Simulation summary

formula; case; functional; remark; shortest ruthenium-ruthenium bond from adsorbate to surface [Å]; d(C_ads–Ru_surf), shortest [Å]; d(O_ads–Ru_surf), shortest [Å]; length of the longest Ru-C bond within the adsorbed species [Å]; max. C-C bond length (adsorbate) [Å]; length of the longest C-O bond within the adsorbed species [Å]
Ru(chd)(CO)3 adsorbed on Ru(0001) precovered with 1.3 chd per nm²; 1.59 nm² cell, chd: 1,3-cyclohexadiene; rev-vdW-DF2; the search may have missed a lower arrangement of the layer; 2.77; 2.12; 2.15; 2.25; 1.54; 1.27